Simulation summary

Mn2Pd2PtCu2 (space group C2/m) was studied in r2SCAN, where its electric field gradient V_zz at Pt equals 11.5 ×10²¹ V/m² and its quadrupole asymmetry parameter for platinum equals 0.59. AgAu2Cd4 (space group R-3m) was studied in r2SCAN, where its electric field gradient V_zz at Ag equals -0.46 ×10²¹ V/m², its electric field gradient V_zz at Au equals 0.69 ×10²¹ V/m², its quadrupole asymmetry parameter for gold equals 0.00, its modulus of the gold nuclear quadrupole coupling e²Qq/h equals 9.16 MHz and its highest pure quadrupole resonance frequency of gold equals 4.58 MHz. Within r2SCAN, La2PtGa7 (space group P4mm) is found to have an electric field gradient V_zz at Pt of -0.92 ×10²¹ V/m² and a quadrupole asymmetry parameter for platinum of 0.00. Ni4IrZn3 (space group Pmma) was studied in r2SCAN, where its electric field gradient V_zz at Ir equals 5.63 ×10²¹ V/m², its quadrupole asymmetry parameter for iridium equals 0.28, its modulus of the iridium nuclear quadrupole coupling e²Qq/h equals 111 MHz and its highest pure quadrupole resonance frequency of iridium equals 56.3 MHz. Within r2SCAN, SrAu2ZnAl (space group I-4m2) is found to have an electric field gradient V_zz at Au of 9.37 ×10²¹ V/m² and a quadrupole asymmetry parameter for gold of 0.36. Within r2SCAN+rVV10, Ba2IrCuN (space group P4/mmm) is found to have an electric field gradient V_zz at Ir of -60.0 ×10²¹ V/m² and a quadrupole asymmetry parameter for iridium of 0.00. Within r2SCAN, BaRhIrCu (space group R3m) is found to have an electric field gradient V_zz at Rh of 4.39 ×10²¹ V/m². Sr4MgIn (space group P4/mmm) was studied in r2SCAN, where its electric field gradient V_zz at Mg equals 0.10 ×10²¹ V/m², its modulus of the magnesium nuclear quadrupole coupling e²Qq/h equals 0.460 MHz, its highest pure quadrupole resonance frequency of magnesium equals 0.138 MHz, its electric field gradient V_zz at In equals -6.36 ×10²¹ V/m², its modulus of the indium nuclear quadrupole coupling e²Qq/h equals 119 MHz and its highest pure quadrupole resonance frequency of indium equals 19.8 MHz. Within r2SCAN, PdAuO2 (space group P6_3/mmc) is found to have an electric field gradient V_zz at Au of -27.0 ×10²¹ V/m², a quadrupole asymmetry parameter for gold of 0.00, a modulus of the gold nuclear quadrupole coupling e²Qq/h of 358 MHz and a highest pure quadrupole resonance frequency of gold of 179 MHz. Within r2SCAN, Na3IrH6 (space group Pnma) is found to have an electric field gradient V_zz at Ir of 3.78 ×10²¹ V/m², a quadrupole asymmetry parameter for iridium of 0.49, a modulus of the iridium nuclear quadrupole coupling e²Qq/h of 74.7 MHz and a highest pure quadrupole resonance frequency of iridium of 38.8 MHz. Ca6RhPt (space group Amm2) was studied in r2SCAN+rVV10, where its electric field gradient V_zz at Pt equals 11.4 ×10²¹ V/m² and its quadrupole asymmetry parameter for platinum equals 0.48. Y7Au3 (space group P6_3mc) was studied in r2SCAN, where its electric field gradient V_zz at Au equals 38.9 ×10²¹ V/m², its quadrupole asymmetry parameter for gold equals 0.36, its modulus of the gold nuclear quadrupole coupling e²Qq/h equals 515 MHz and its highest pure quadrupole resonance frequency of gold equals 263 MHz. Within r2SCAN, LaIrCuGe2 (space group I-4m2) is found to have an electric field gradient V_zz at Ir of -15.2 ×10²¹ V/m² and a quadrupole asymmetry parameter for iridium of 0.00. La2AgAu2 (space group P4/mbm) was studied in r2SCAN, where its electric field gradient V_zz at Au equals 19.1 ×10²¹ V/m², its quadrupole asymmetry parameter for gold equals 0.07, its modulus of the gold nuclear quadrupole coupling e²Qq/h equals 252 MHz and its highest pure quadrupole resonance frequency of gold equals 126 MHz. Within r2SCAN+rVV10, NaBiHgCl6 (space group P-31c) is found to have an electric field gradient V_zz at Hg of 1.67 ×10²¹ V/m², a quadrupole asymmetry parameter for mercury of 0.00, a modulus of the mercury nuclear quadrupole coupling e²Qq/h of 15.6 MHz and a highest pure quadrupole resonance frequency of mercury of 7.80 MHz. CaIrSiO6 (space group P-31c) was studied in r2SCAN, where its electric field gradient V_zz at Ir equals 8.80 ×10²¹ V/m² and its quadrupole asymmetry parameter for iridium equals 0.10.